First-principles data

With GGA-PBEsol, we obtain for orthorhombic Re2YSiC (Cmcm) an a-axis length of 3.918 angstrom, a b-axis length of 10.84 angstrom, a unit cell dimension c of 7.221 angstrom, a ρ of 10.86 g/cc, an average nearest-neighbor distance ⟨dNN⟩ of 2.196 angstrom and a minimum first-shell distance around Y of 2.703 angstrom.
Calculations on tetragonal AlScN2 (P4/mmm) (+1% biaxial strain in the (001) plane) with GGA-PBE yield an a-axis length of 3.093 angstrom, a unit cell dimension c of 4.321 angstrom, a ρ of 4.014 g/cc, an average nearest-neighbor distance ⟨dNN⟩ of 2.161 angstrom, a minimum first-shell distance around Sc of 2.161 angstrom and a maximum distance from Sc to its first-shell neighbors of 2.187 angstrom.
As measured, unstrained SrHfO3 (orthorhombic perovskite, Pnma) has a density of 7.6 g/cm³. Calculations on SrHfO3 (P4/mbm) (-1.5% biaxial strain in the (110) plane) with GGA-PBEsol yield an a-axis length of 5.699 angstrom, a unit cell dimension c of 4.079 angstrom, a ρ of 7.876 g/cc, an average nearest-neighbor distance ⟨dNN⟩ of 2.156 angstrom, a minimum first-shell distance around O of 2.039 angstrom and a maximum distance from O to its first-shell neighbors of 2.083 angstrom.
With GGA-PBE, we obtain for monoclinic Sn2GeSi (Cm) (-0.8% uniaxial strain along [100]) an a-axis length of 22.24 angstrom, a b-axis length of 4.334 angstrom, a unit cell dimension c of 7.119 angstrom, a ρ of 4.911 g/cc, an average nearest-neighbor distance ⟨dNN⟩ of 2.549 angstrom and a minimum first-shell distance around Si of 2.357 angstrom.
With GGA-PBEsol, we obtain for Hf3Zr (Pmm2) (+1.2% biaxial strain in the (010) plane) an a-axis length of 3.207 angstrom, a b-axis length of 4.980 angstrom, a unit cell dimension c of 5.548 angstrom, a ρ of 11.74 g/cc, an average nearest-neighbor distance ⟨dNN⟩ of 3.100 angstrom and a minimum first-shell distance around Hf of 3.097 angstrom.
With GGA-PBEsol, we obtain for trigonal AlTi2Hf2N3 (P-3m1) an a-axis length of 3.073 angstrom, a unit cell dimension c of 23.99 angstrom, a ρ of 8.830 g/cc, an average nearest-neighbor distance ⟨dNN⟩ of 2.238 angstrom, a minimum first-shell distance around Ti of 2.080 angstrom and a maximum distance from Ti to its first-shell neighbors of 2.153 angstrom.
With PBE+D3(BJ), we obtain for monoclinic MoW3S2Te6 (Pm) (+2% biaxial strain in the (001) plane) an a-axis length of 6.372 angstrom, a b-axis length of 3.432 angstrom, a unit cell dimension c of 12.82 angstrom, a ρ of 8.754 g/cc, an average nearest-neighbor distance ⟨dNN⟩ of 2.594 angstrom and a minimum first-shell distance around Mo of 2.414 angstrom.
With GGA-PBE, we obtain for orthorhombic Sn8AuPd (C222) an a-axis length of 6.634 angstrom, a b-axis length of 11.79 angstrom, a unit cell dimension c of 6.551 angstrom, a ρ of 8.117 g/cc, an average nearest-neighbor distance ⟨dNN⟩ of 2.843 angstrom and a minimum first-shell distance around Au of 2.913 angstrom.
With GGA-PBE, we obtain for monoclinic NbTaLi2O6 (C2) an a-axis length of 5.098 angstrom, a b-axis length of 9.723 angstrom, a unit cell dimension c of 5.146 angstrom, a ρ of 5.082 g/cc, an average nearest-neighbor distance ⟨dNN⟩ of 1.984 angstrom and a lattice parameter β (conventional cell) of 100.5 °.
Calculations on orthorhombic TiHfSi2 (Pmc21) (-3% uniaxial strain along [010]) with GGA-PBEsol yield an a-axis length of 3.716 angstrom, a b-axis length of 4.952 angstrom, a unit cell dimension c of 6.752 angstrom, a ρ of 7.551 g/cc, an average nearest-neighbor distance ⟨dNN⟩ of 2.497 angstrom and a minimum first-shell distance around Ti of 2.592 angstrom.
Calculations on LiBaTiBiO6 (F-43m) (at 12 GPa) with GGA-PBE yield an a-axis length of 7.961 angstrom, a ρ of 6.543 g/cc, an average nearest-neighbor distance ⟨dNN⟩ of 2.116 angstrom and an average distance from the Li site to its 12 nearest neighbors of 2.816 angstrom.
Calculations on trigonal ScGe2SbTe5 (P3m1) (-0.5% biaxial strain in the (0001) plane) with rev-vdW-DF2 yield an a-axis length of 4.193 angstrom, a unit cell dimension c of 17.13 angstrom, a ρ of 6.048 g/cc, an average nearest-neighbor distance ⟨dNN⟩ of 2.926 angstrom, a minimum first-shell distance around Sc of 2.882 angstrom and a maximum distance from Sc to its first-shell neighbors of 3.010 angstrom.